Computed values

V_O in amorphous In-Ga-Zn-O (In:Ga:Zn = 2:1:1 at. ratio), 171-atom sample no. 7, Fermi level at the conduction band minimum, against ½O2 by HSE06 hybrid DFT (remark: a learned potential made the glass; not checked against measurements; corrected for the glass's own relaxation) → formation plus migration energy for long-range diffusion, from the lowest-energy site, charge state +2 2.89 eV
interstitial H in a non-crystalline In-Ga-Zn mixed oxide (In:Ga:Zn = 1:3:6 by moles of metal), 154-atom sample no. 6, Fermi level at the conduction band minimum, against ½H2 by HISS (remark: a learned potential made the glass; the activation energy is too high, to judge by measurements) → formation plus migration energy for long-range diffusion, from the lowest-energy site, charge state +1 0.83 eV